DFT results

[r2SCAN] tetragonal Ir2AuGa2 in #127: V_zz(Ir) = -10.8 ×10²¹ V/m², electric field gradient asymmetry η at the iridium nucleus = 0.79, unsigned quadrupole coupling constant (QCC) of Ir = 213 MHz, highest ν_NQR(Ir) = 117 MHz, V_zz(Au) = 11.0 ×10²¹ V/m², electric field gradient asymmetry η at the gold nucleus = 0.00
[r2SCAN] tetragonal WFeRhPt in #119: V_zz(W) = 2.15 ×10²¹ V/m²